Calculated properties

GaAs (F-43m), P on Ga's site at the As core of the 30° Shockley partial, Burgers vector 1/6⟨112⟩, line along ⟨110⟩, glide plane (111), core structure: glide set, with its core atoms paired along the line, one defect per 16.0 Å of line | r²SCAN | distance between phosphorus and its closest atom in the bulk, charge +2 2.39 Å | q_Löwdin(P), bulk, defect charge +2 0.32 e
Ta (Im3̄m, no. 229), P_Ta at a ⟨100⟩-type edge dislocation, slip vector ⟨100⟩ on (011), line sense along ⟨011⟩, one defect per 9.3 Å of dislocation length | PBEsol | distance between P and its closest neighboring atom at the core 2.56 Å | Loewdin partial charge of the phosphorus atom at the dislocation core -0.04 e | core-centre distance of the minimum-energy site 1.3 Å | excess Voronoi volume of its most stable site in the clean dislocation core -9.6 %